- KP in P212121, (001) surface, ending in K over P: r²SCAN+rVV10 (remark: The ionisation energy lies outside the usual range, so it may be wrong) displacement of surface potassium atoms away from the middle of the slab -0.12 Å
- UFeGa5 in P4/mmm, (112) surface, ending in 2 Ga over UFeGa: r²SCAN displacement of surface gallium atoms away from the middle of the slab 0.03 Å
- Fe₂InO₄(301̄) slab in P2/c, outermost layer O (out of InO₂), subsurface Fe, O (out of InO₂), Fe, O, InO (out of InO₂), O, Fe, O, InO (out of InO₂) and O: r²SCAN displacement of surface oxygen atoms away from the middle of the slab -0.17 Å
- SrMg₉Ga₃(010) slab in C2/m, outermost layer a half layer of SrMgGa, subsurface 2 Mg: r²SCAN displacement of surface strontium atoms away from the middle of the slab -0.05 Å, displacement of surface magnesium atoms away from the middle of the slab 0.07 Å, displacement of surface gallium atoms away from the middle of the slab -0.28 Å
- KOH·4H2O in P21/c, (11-1) surface, ending in half a plane of O2H2 over 2 H: r²SCAN+rVV10 displacement of surface hydrogen atoms away from the middle of the slab -0.45 Å, displacement of surface oxygen atoms away from the middle of the slab -0.12 Å
- Ba₃In(BO₃)₃(101̄1) slab in R3̄, outermost layer a half layer of InO₂, subsurface 2 O: r²SCAN displacement of surface indium atoms away from the middle of the slab -0.22 Å
- BaCuO₂(001) slab in Cmcm, outermost layer BaCuO₂, subsurface BaCuO₂, pattern: 1 of 2 that end so: r²SCAN displacement of surface barium atoms away from the middle of the slab 0.01 Å, displacement of surface copper atoms away from the middle of the slab -0.13 Å
- CsNb(PO₄)₂(001) slab in C2/m, outermost layer a half layer of Cs, subsurface O: r²SCAN displacement of surface cesium atoms away from the middle of the slab -0.33 Å